Compound	Space group	Method	Result	expt.
CsCl-type PdSc	-	a learned potential, quasi-harmonic to first order, on a structure that the potential relaxed and DFT didn't	mean linear thermal expansion at 300 K by a learned potential 12.2 10⁻⁶/K; mean linear thermal expansion from 300 to 1000 K by a learned potential 12.5 10⁻⁶/K; mean Grüneisen parameter at 300 K by a learned potential 2.01; thermal pressure coefficient at 300 K by a learned potential 4.51 MPa/K; thermal expansion along a at 300 K by a learned potential 12.2 10⁻⁶/K; thermal expansion along b at 300 K by a learned potential 12.2 10⁻⁶/K	-
silicon(IV) oxide	P3_121, No. 152	a learned potential, quasi-harmonic to first order, on a structure that the potential relaxed and DFT didn't	mean linear thermal expansion at 300 K by a learned potential 8.1 10⁻⁶/K; mean linear thermal expansion from 300 to 1000 K by a learned potential 9.8 10⁻⁶/K; mean Grüneisen parameter at 300 K by a learned potential 0.51; thermal pressure coefficient at 300 K by a learned potential 0.99 MPa/K; thermal expansion along a at 300 K by a learned potential 9.2 10⁻⁶/K; thermal expansion along b at 300 K by a learned potential 9.2 10⁻⁶/K	SiO2 (amorphous): linear thermal expansion coefficient = 0.5 10⁻⁶/K (298 K); SiO2 (quartz, P3121): Grüneisen parameter = 0.71 (298 K); SiO2 (α-quartz, P3121): linear thermal expansion coefficient = 13.2 10⁻⁶/K (single crystal, in the basal plane)
zircon (ZrSiO4)	-	a learned potential, quasi-harmonic to first order, on a structure that the potential relaxed and DFT didn't	mean linear thermal expansion at 300 K by a learned potential 2.5 10⁻⁶/K; mean linear thermal expansion from 300 to 1000 K by a learned potential 3.6 10⁻⁶/K; mean Grüneisen parameter at 300 K by a learned potential 0.68; thermal pressure coefficient at 300 K by a learned potential 1.71 MPa/K; thermal expansion along a at 300 K by a learned potential 1.7 10⁻⁶/K; thermal expansion along b at 300 K by a learned potential 1.7 10⁻⁶/K	linear thermal expansion coefficient = 4.2 10⁻⁶/K (zircon, 293 to 1273 K), Grüneisen parameter = 1.071 (zircon, 298 K), linear thermal expansion coefficient = 3.7 10⁻⁶/K (zircon, single crystal, in the basal plane)
As4MgSn2Zn	I-4, No. 82	a learned potential, quasi-harmonic to first order, on a structure that the potential relaxed and DFT didn't	mean linear thermal expansion at 300 K by a learned potential 5.0 10⁻⁶/K; mean linear thermal expansion from 300 to 1000 K by a learned potential 5.5 10⁻⁶/K; mean Grüneisen parameter at 300 K by a learned potential 0.61; thermal pressure coefficient at 300 K by a learned potential 0.90 MPa/K; thermal expansion along a at 300 K by a learned potential 5.6 10⁻⁶/K; thermal expansion along b at 300 K by a learned potential 5.6 10⁻⁶/K	-
Ca4MnTiO8	P-1	a learned potential, quasi-harmonic to first order, on a structure that the potential relaxed and DFT didn't	mean linear thermal expansion at 300 K by a learned potential 11.4 10⁻⁶/K; mean linear thermal expansion from 300 to 1000 K by a learned potential 13.0 10⁻⁶/K; mean Grüneisen parameter at 300 K by a learned potential 1.90; thermal pressure coefficient at 300 K by a learned potential 5.20 MPa/K	-
rock-salt nickelous oxide	-	a learned potential, quasi-harmonic to first order, on a structure that the potential relaxed and DFT didn't	mean linear thermal expansion at 300 K by a learned potential 9.4 10⁻⁶/K; mean linear thermal expansion from 300 to 1000 K by a learned potential 11.1 10⁻⁶/K; mean Grüneisen parameter at 300 K by a learned potential 1.61; thermal pressure coefficient at 300 K by a learned potential 5.94 MPa/K; thermal expansion along a at 300 K by a learned potential 9.4 10⁻⁶/K; thermal expansion along b at 300 K by a learned potential 9.4 10⁻⁶/K	linear thermal expansion coefficient = 14 10⁻⁶/K; NiO (trigonal, R-3m): Grüneisen parameter = 1.391 (single crystal, 296 K, ultrasonic pulse)
Al2Ir3Ti	P4/mmm, No. 123	a learned potential, quasi-harmonic to first order, on a structure that the potential relaxed and DFT didn't	mean linear thermal expansion at 300 K by a learned potential 7.1 10⁻⁶/K; mean linear thermal expansion from 300 to 1000 K by a learned potential 7.7 10⁻⁶/K; mean Grüneisen parameter at 300 K by a learned potential 1.91; thermal pressure coefficient at 300 K by a learned potential 5.16 MPa/K; thermal expansion along a at 300 K by a learned potential 7.8 10⁻⁶/K; thermal expansion along b at 300 K by a learned potential 7.8 10⁻⁶/K	-